Calculated properties

PBE0@PBE run on MoSSe (space group P6_3mc), 2D form, 3 layers thick finished: theoretical smallest valence-to-conduction band gap at the same k-point = 1.754 eV
DFT-PBEsol run on C54 TiGe2 (space group Fddd), (001) surface, 6.6 Å film finished: nearest-neighbor distance averaged over all atoms = 2.639 Å, vertical distance between the film's topmost and bottommost nuclei = 4.583 Å, smallest interatomic separation = 2.578 Å
PET-OMAD-S (machine-learned potential) run on B2 IrAl, (110) slab, slab thickness = 10.6 Å finished: surface energy = 2.07 J m⁻²
DFT-PBE run on Ni, (111) slab, slab thickness = 5.9 Å finished: DOS near EF (about ±0.2 eV) = 1.748 states/eV per atom, spin polarisation near the Fermi level = -82.63 %, maximum atom-resolved spin moment = 0.731 μB
DFT-PBE run on Ga3P2As (space group Imm2), V_Ga (q = 0) center (next to 1 As and 3 P), 30-atom supercell, referenced to the pure elements (remark: doubtful: it includes the strain energy of another functional's geometry) finished: defect formation enthalpy ΔHf = 3.52 eV
MACE-MPA-0 (machine-learned potential) run on MgFeF4 (space group Cmmm), (010) slab, slab thickness = 3.4 Å finished: surface energy = 0.63 J m⁻²
MACE-MPA-0+D3(BJ) (machine-learned potential) run on HfZrTiSiO8 (space group I-4m2) finished: Hill-averaged shear modulus GH = 71.82 GPa, VRH Young's modulus = 193.1 GPa, C11 = 363.9 GPa, C12 = 82.79 GPa, C13 = 141.2 GPa, C33 = 425.8 GPa
DFT (r2SCAN) run on SiGe (space group R-3m), V_Ge (q = 0) center, 64-atom supercell, Si-rich conditions (remark: doubtful) finished: defect formation enthalpy ΔHf = 3.67 eV
DFT (r2SCAN) run on Fe2Co, (010) slab, ≈8-Å-thick layer, film plane {110} in the underlying cubic frame, outermost Fe exchanged for Ru (remark: doubtful) finished: work function φ = 4.79 eV
DFT-PBEsol run on AlIn7Ga4Te2Se10, sheet (remark: doubtful) finished: ionization potential = 5.74 eV
DFT (LDA) run on YAlN2 (space group R-3m), (11-20) slab, slab thickness = 4.8 Å (remark: doubtful: it includes the strain energy of another functional's geometry) finished: surface energy = 2.54 J m⁻²
DFT (r2SCAN) run on W3MoSi8 (space group P2/m), Hf_W center (site 1 of 2), 1/6 substitution (remark: doubtful: it includes the strain energy of another functional's geometry) finished: energy of substitution = 0.62 eV
DFT-PBE run on MgCd2Zn3O6 (space group C2) finished: me* = 0.13 m0
DFT (r2SCAN) run on MnV3Al2B4 (space group Cm) finished: average distance from Mn to its 6 nearest neighbors = 2.182 Å, average distance from V to its 6 nearest neighbors = 2.210 Å
DFT-PBE run on Al5InAs6 (space group Cm), (010) slab, slab thickness = 6.1 Å (remark: doubtful: it includes the strain energy of another functional's geometry) finished: surface energy = 0.73 J m⁻²
DFT-PBEsol run on Li4MgHg2Ge (space group R3m), Al substituting for Hg (8-fold site), 1 in 8 finished: energy of substitution = 0.76 eV